Calculated properties

## amorphous InGaZnO_x (In/Ga/Zn molar ratio 10/1/1), In atom (with a share of the trapped electrons; neighbours O at 2.09, 2.13, 2.20 and 2.20 Å; nearest metal In at 2.88 Å; 2.76 Å from the defect) at interstitial H (charge -1; as a hydroxyl; nearest metals In at 2.7 Å, In at 2.8 Å, In at 2.8 Å, In at 3.0 Å and In at 3.0 Å)
LAK on r2SCAN geometries results
remark: such values missed their lab check, which had only other elements; a learned potential made the glass; metals trap two of the electrons, and in HSE06 such forms are almost never as stable as charge +1; includes a lasting rearrangement of the glass
¹¹⁵In nuclear quadrupole coupling constant (C_Q): 224 MHz
asymmetry ηQ of the quadrupole coupling tensor: 0.66

## amorphous In-Ga-O with In:Ga = 2:1, In atom (bonded to 6 O at 2.09 to 2.42 Å), melt-quench model no. 8, without defects
r2SCAN with semicore states results
remark: such values missed their lab check, which had only other elements; a learned potential made the glass
¹¹⁵In nuclear quadrupole coupling constant (C_Q): -262 MHz

## amorphous InGaZnO_x (In/Ga/Zn molar ratio 3/2/1), In atom (bonded to 5 O; to 6 O without the defect; 2.83 Å from the defect) at an O vacancy holding two H (charge +2; as one H on metal and a hydroxyl; the missing O was bonded to 2 In, 1 Ga and 1 Zn; nearest metals Zn at 1.8 Å, Ga at 1.9 Å, In at 2.8 Å, In at 2.8 Å and In at 3.2 Å)
DFT-r2SCAN results
remark: such values missed their lab check, which had only other elements; a learned potential made the glass
¹¹⁵In nuclear quadrupole coupling constant (C_Q): 296 MHz
asymmetry ηQ of the quadrupole coupling tensor: 0.34

## amorphous In-Ga-Zn oxide (In:Ga:Zn = 2:3:1), In atom (bonded to 4 O; to 5 O without the defect; 3.08 Å from the defect) at interstitial H (charge -1; as a hydroxyl; nearest metals Ga at 2.4 Å, Ga at 2.5 Å, In at 2.6 Å, Ga at 2.7 Å and In at 2.9 Å)
HSE06 on r2SCAN geometries results
remark: such values missed their lab check, which had only other elements; a learned potential made the glass; it may ionize in a larger cell; metals trap two of the electrons, and in HSE06 such forms are almost never as stable as charge +1
¹¹⁵In nuclear quadrupole coupling constant (C_Q): -186 MHz

## amorphous In-Ga-O with In:Ga = 3:1, In atom (bonded to 5 O; 3.11 Å from the defect) at an O vacancy (charge +2; the missing O was bonded to 3 In and 1 Ga; nearest metals Ga at 2.0 Å, In at 2.3 Å, In at 2.7 Å, In at 2.8 Å and In at 3.1 Å)
DFT-r2SCAN results
remark: such values missed their lab check, which had only other elements; a learned potential made the glass
¹¹⁵In nuclear quadrupole coupling constant (C_Q): 262 MHz
asymmetry ηQ of the quadrupole coupling tensor: 0.50

## amorphous In-Zn oxide (In:Zn = 1:2), In atom (with a share of the trapped electrons; neighbours O at 2.19, 2.20, 2.21, 2.26 and 2.28 Å; nearest metal Zn at 2.82 Å; 6.67 Å from the defect) at interstitial H (charge -1; as a hydroxyl; nearest metals Zn at 2.7 Å, In at 2.7 Å, Zn at 2.8 Å, Zn at 3.1 Å and Zn at 3.1 Å)
LAK on r2SCAN geometries results
remark: such values missed their lab check, which had only other elements; a learned potential made the glass; it may ionize in a larger cell; metals trap two of the electrons, and in HSE06 such forms are almost never as stable as charge +1; includes a lasting rearrangement of the glass
¹¹⁵In nuclear quadrupole coupling constant (C_Q): -137 MHz
asymmetry ηQ of the quadrupole coupling tensor: 0.52

## amorphous In-Zn oxide (In:Zn = 2:1), In atom (neighbours O at 2.06, 2.10, 2.16 and 2.20 Å; H at 1.92 Å; nearest metal Zn at 2.93 Å; 1.92 Å from the defect) at an O vacancy holding one H (charge +1; as H on metal; the missing O was bonded to 3 In and 1 Zn; nearest metals In at 2.1 Å, Zn at 2.4 Å, In at 2.6 Å, In at 2.7 Å and In at 3.0 Å)
LAK on r2SCAN geometries results
remark: such values missed their lab check, which had only other elements; a learned potential made the glass; includes a lasting rearrangement of the glass
¹¹⁵In nuclear quadrupole coupling constant (C_Q): -176 MHz
asymmetry ηQ of the quadrupole coupling tensor: 0.81

## amorphous In-Ga oxide (In:Ga = 1:1), In atom (bonded to 4 O; to 5 O without the defect; 2.44 Å from the defect) at an O vacancy (charge 0; the missing O was bonded to 3 In and 1 Ga; nearest metals In at 1.6 Å, In at 2.0 Å, Ga at 2.4 Å, In at 2.4 Å and In at 3.7 Å)
HSE06 on r2SCAN geometries results
remark: such values missed their lab check, which had only other elements; a learned potential made the glass
¹¹⁵In nuclear quadrupole coupling constant (C_Q): 194 MHz

## amorphous In-Zn-O with In:Zn = 1:1, In atom (bonded to 5 O; to 6 O without the defect; 2.46 Å from the defect) at an O vacancy with one H 4.6 Å away (charge -1; as H on metal; the missing O was bonded to 3 In and 1 Zn; the metals nearest to the vacant site are In at 1.7 Å, In at 2.3 Å, In at 2.5 Å, In at 2.5 Å and Zn at 3.5 Å)
HSE06 on r2SCAN geometries results
remark: such values missed their lab check, which had only other elements; a learned potential made the glass; it may ionize in a larger cell; metals trap two of the electrons, and in HSE06 such forms are almost never as stable as charge +1
¹¹⁵In nuclear quadrupole coupling constant (C_Q): -173 MHz

## amorphous InGaZnO_x (In/Ga/Zn molar ratio 3/1/1), In atom (bonded to 6 O; 3.85 Å from the defect) at interstitial H (charge -1; as H on metal; nearest metals In at 1.8 Å, In at 2.2 Å, In at 2.8 Å, Ga at 3.6 Å and In at 3.6 Å)
DFT-r2SCAN results
remark: such values missed their lab check, which had only other elements; a learned potential made the glass; the structure isn't a minimum in HSE06; usually not the lowest form at this charge; includes a lasting rearrangement of the glass
¹¹⁵In nuclear quadrupole coupling constant (C_Q): 138 MHz
asymmetry ηQ of the quadrupole coupling tensor: 0.29

## underdense amorphous InGaZnO₄ of density 4.75 g/cm³, In atom (bonded to 6 O; 3.64 Å from the defect) at interstitial H (charge +1; as a hydroxyl; nearest metals Ga at 2.4 Å, Zn at 2.6 Å, In at 2.7 Å, Ga at 3.2 Å and Zn at 3.3 Å)
DFT-r2SCAN results
remark: such values missed their lab check, which had only other elements; a learned potential made the glass; includes a lasting rearrangement of the glass
¹¹⁵In nuclear quadrupole coupling constant (C_Q): -192 MHz
asymmetry ηQ of the quadrupole coupling tensor: 0.43

## amorphous InGaZnO_x (In/Ga/Zn molar ratio 1/2/1), In atom (bonded to 6 O at 2.08 to 2.37 Å), melt-quench model no. 8, without defects
r2SCAN with semicore states results
remark: such values missed their lab check, which had only other elements; a learned potential made the glass
¹¹⁵In nuclear quadrupole coupling constant (C_Q): 210 MHz

## amorphous InGaZnO_x (In/Ga/Zn molar ratio 2/1/2), In atom (bonded to 6 O at 2.15 to 2.41 Å), melt-quench model no. 7, without defects
r2SCAN with semicore states results
remark: such values missed their lab check, which had only other elements; a learned potential made the glass; the sign means little, as η is near 1
¹¹⁵In nuclear quadrupole coupling constant (C_Q): -181 MHz

## amorphous InGaZnO_x (In/Ga/Zn molar ratio 4/1/1), In atom (bonded to 6 O; 3.70 Å from the defect) at interstitial H (charge +1; as a hydroxyl; nearest metals In at 2.4 Å, In at 2.6 Å, In at 2.7 Å, Ga at 2.8 Å and Ga at 2.8 Å)
HSE06 on r2SCAN geometries results
remark: such values missed their lab check, which had only other elements; a learned potential made the glass; includes a lasting rearrangement of the glass
¹¹⁵In nuclear quadrupole coupling constant (C_Q): -220 MHz

## amorphous In-Ga-O with In:Ga = 1:2, In atom (bonded to 5 O; 3.31 Å from the defect) at an O vacancy (charge 0; the missing O was bonded to 3 Ga; nearest metals Ga at 1.6 Å, Ga at 2.0 Å, Ga at 2.1 Å, In at 3.3 Å and Ga at 3.4 Å)
HSE06 on r2SCAN geometries results
remark: such values missed their lab check, which had only other elements; a learned potential made the glass; includes a lasting rearrangement of the glass
¹¹⁵In nuclear quadrupole coupling constant (C_Q): 350 MHz

## amorphous InGaZnO_x (In/Ga/Zn molar ratio 3/1/2), In atom (bonded to 6 O; 3.93 Å from the defect) (the higher in coupling of 2 such) at an O vacancy with one H 2.8 Å away (charge -1; as H on metal; the missing O was bonded to 2 In, 1 Ga and 1 Zn; the metals nearest to the vacant site are In at 1.5 Å, In at 2.1 Å, Zn at 2.2 Å, Ga at 2.2 Å and Ga at 3.4 Å)
LAK on r2SCAN geometries results
remark: such values missed their lab check, which had only other elements; a learned potential made the glass; metals trap two of the electrons, and in HSE06 such forms are almost never as stable as charge +1
¹¹⁵In nuclear quadrupole coupling constant (C_Q): 385 MHz

## amorphous In-Zn oxide (In:Zn = 5:1), In atom (bonded to 6 O; 2.92 Å from the defect) at interstitial H (charge +1; as a hydroxyl; nearest metals In at 2.6 Å, In at 2.7 Å, In at 2.8 Å, In at 2.9 Å and In at 3.1 Å)
DFT-r2SCAN results
remark: such values missed their lab check, which had only other elements; a learned potential made the glass
¹¹⁵In nuclear quadrupole coupling constant (C_Q): -114 MHz
asymmetry ηQ of the quadrupole coupling tensor: 0.84

## amorphous InGaZnO_x (In/Ga/Zn molar ratio 2/1/3), In atom (bonded to 6 O; 2.46 Å from the defect) at interstitial H (charge -1; as a hydroxyl; nearest metals In at 2.3 Å, In at 2.5 Å, Zn at 2.5 Å, Zn at 2.6 Å and Zn at 2.7 Å)
DFT-r2SCAN results
remark: such values missed their lab check, which had only other elements; a learned potential made the glass; metals trap two of the electrons, and in HSE06 such forms are almost never as stable as charge +1
¹¹⁵In nuclear quadrupole coupling constant (C_Q): -218 MHz
asymmetry ηQ of the quadrupole coupling tensor: 0.72

## amorphous In₂O₃, In atom (bonded to 5 O; 3.09 Å from the defect) at interstitial H (charge -1; as H on metal; nearest metals In at 1.7 Å, In at 3.1 Å, In at 3.1 Å, In at 3.2 Å and In at 3.5 Å)
DFT-r2SCAN results
remark: such values missed their lab check, which had only other elements; a learned potential made the glass; usually not the lowest form at this charge; includes a lasting rearrangement of the glass
¹¹⁵In nuclear quadrupole coupling constant (C_Q): -127 MHz
asymmetry ηQ of the quadrupole coupling tensor: 0.75